{"formula": "delta-tungsten mononitride", "case": "-0.75% biaxial strain in the (0001) plane", "xc": "PET-OMAD-S (machine-learned potential)", "ΔE vs. the undeformed cell [meV per atom]": 1.792, "average in-plane normal stress (+ tensile, − compressive) [GPa]": -3.841}
{"formula": "trigonal MoCoAl", "sg": "P31m", "xc": "LDA", "calculated band gap [eV]": 0.0}
{"formula": "trigonal zinc silicon nitride (ZnSiN₂)", "sg": "P3m1", "xc": "PBEsol", "directional harmonic mean hole mass ⟨1/mh*⟩⁻¹ [mₑ]": 0.581, "GH [GPa]": 92.52, "VRH Young's modulus [GPa]": 237.3, "elastic stiffness constant C11 [GPa]": 313.9, "elastic stiffness constant C12 [GPa]": 123.7}
{"formula": "bcc iron", "xc": "PBEsol", "magnetization M [μB/atom]": 2.2, "experiment": "saturation moment per atom = 2.218 μB"}